MgCdCl₄, free-standing 2D crystal, ε_biax = +1.5% in plane by PBEsol -> VBM depth below vacuum 7.9 eV
B4P2AsSb in Pmm2, -1% uniaxial strain along [001] by MACE-MPA-0 (machine-learned potential) -> strain energy 0.622 meV/atom, uniaxial stress (tension positive) -1.409 GPa
KLaTi2O6 in P4/mmm by GW (G0W0@PBE) -> theoretical E_g 3.3 eV
gamma-InSe in R3m by PBE+D4 -> V/N 29 Å^3/atom
Ta4Mo2RuCo in R-3m by MACE-MPA-0 (machine-learned potential) -> lowest Γ-point phonon frequency excluding acoustic modes (imaginary reported as negative) 111.0 1/cm
GeSi₃ in R3m, at a pressure of 3 GPa by PET-OMAD-S (machine-learned potential) -> lowest Γ-point phonon frequency excluding acoustic modes (imaginary reported as negative) 77.77 1/cm
Ta₂O₅ in Pmm2, ε_[010] = -2.4%, uniaxial by PBEsol -> maximum first-shell O–neighbour separation r_max 2.132 Å, mean ε_trans 0.523 %
wurtzite GaAs in P63mc by HSE06@PBE -> theoretical E_g 1.3 eV [measured: GaAs (F-43m): band gap = 1.42 eV (298 K, direct)]